At the LAK level, Li4NBr (R-3m) shows an effective mass of electrons of 0.43 m0.

At the DFT-r2SCAN level, monoclinic Ac2 I1 N1 Te1 (C2/m) shows an effective mass of electrons of 0.38 m0.

At the WC level, TiRuAl2 (F-43m) shows an effective mass of electrons of 0.42 m0.

According to DFT-PBEsol, hexagonal Cd1 Cs2 P2 Zn1 (P-6m2) has an effective mass of electrons of 0.08 m0.

At the DFT-PBEsol level, tetragonal As3 Cd2 Cs1 Mg2 (P4mm) (remark: doubtful: two programs disagree under PBEsol) shows an effective mass of electrons of 0.26 m0.

At the TASK level, hexagonal Li1 Se2 Ta1 (P-6m2) shows an effective mass of electrons of 0.60 m0.

At the PBEsol+U level, orthorhombic Au1 Cu1 K2 O4 (Amm2) shows an effective mass of electrons of 1.31 m0.

At the r2SCAN-L level, In2SbGaAlAs5 (Cm) (remark: doubtful) shows an effective mass of electrons of 0.56 m0.

At the mTASK level, CsRbH2Cl4 (I422) shows an effective mass of electrons of 1.12 m0.

According to r2SCAN+D3(BJ), BeCdSSe (Pmc21) has an effective mass of electrons of 0.22 m0.

At the HISS level, orthorhombic Cd1 O3 Sn1 (Cmcm) shows an effective mass of electrons of 0.24 m0.

According to rev-vdW-DF2, monoclinic As4 Ba4 Cd1 Zn1 (Cm) has an effective mass of electrons of 0.12 m0.

According to DFT-r2SCAN, monoclinic Be1 Hg1 S3 Te2 Zn3 (Cm) has an effective mass of electrons of 0.16 m0.

According to HSE06+D3(BJ), triclinic S3 Se3 Sn1 Zr2 (P1) has an effective mass of electrons of 0.39 m0.

At the DFT-r2SCAN level, GaAlPSb (P-4m2) shows an effective mass of electrons of 0.15 m0.

At the rVV10 level, monoclinic K1 O4 Sr2 Tl3 (Cm) shows an effective mass of electrons of 0.60 m0.